Ca3Ni4O8 (R-3m, no. 166) by r2SCAN+U => enthalpy of formation -1.9 eV atom⁻¹